Simulation summary

[DFT-PBEsol] BaCoO3 (R-3m), Ir_Co (site 1 of 2), 1-in-6 replacement: DOS within ~0.4 eV of EF = 0.563 states/eV per atom, spin polarization around the Fermi energy = -53.08 %, net spin magnetic moment per cell = 10.01 μ_B, highest spin magnetic moment among all atomic sites = 2.353 μ_B
[DFT (LDA)] Re8Sc3U (P3m1), V_Re (q = 0) (site 3 of 4), periodic cell with 36 atoms: DOS within ~0.4 eV of EF = 1.192 states/eV per atom, spin polarization around the Fermi energy = 7.86 %, net spin magnetic moment per cell = 2.182 μ_B, highest spin magnetic moment among all atomic sites = 0.572 μ_B
[DFT-PBEsol] Al4HfNb2 (I4/mmm): DOS within ~0.4 eV of EF = 0.428 states/eV per atom
[HSE03] Heusler AlCo2Nb, Al_Nb (q = 0), periodic cell with 32 atoms: DOS within ~0.4 eV of EF = 0.340 states/eV per atom, spin polarization around the Fermi energy = 15.77 %, net spin magnetic moment per cell = 14.03 μ_B, highest spin magnetic moment among all atomic sites = 1.372 μ_B